Si–Si backbond cleavage by aqueous HF2⁻ at Si(OH)-Si in the H-terminated Si9 dimer cluster model of Si(100), 3 additional explicit water molecules, 1 M etchant, associative mechanism by LC-ωPBE-D3(BJ)/SMD//B3LYP-D4 (remark: this method missed its lab check) => product-complex free energy at 25 °C, referenced to the free reactants -55.3 kJ/mol
Ge–Sn bond cleavage in GeH2(OH)-SnH3 (a cluster model of GeSn) by HF in aqueous solution, 3 additional explicit water molecules, 1 M etchant, associative mechanism by r²SCAN-D4/SMD//B3LYP-D4 (remark: this method missed its lab check) => product-complex free energy at 25 °C, referenced to the free reactants 16.9 kJ/mol
Si-O bond breaking by NH2O⁻(aq) in SiO2 modeled as a Si(OH)F2-OSiH3 cluster, 3 additional explicit water molecules, 1 M etchant, associative mechanism by ωB97M-V/SMD//B3LYP-D4 (remark: this method missed its lab check) => product-complex free energy at 25 °C, referenced to the free reactants -39.8 kJ/mol
aqueous-phase Ta–O bond scission by HF + H3O⁺ in the Ta2O5 model cluster TaO(OH)2-OTaO(OH)2, route starting with metal binding of the new group, in 1 M pre-associated etchant with 3 extra explicit solvent waters by ωB97M-V/SMD//B3LYP-D4 (remark: this method missed its lab check; includes the metal's uptake of water; the metal may hold too few waters; forms with a further bridge, which can be much lower, were left out) => product-complex free energy at 25 °C, referenced to the free reactants -98.3 kJ/mol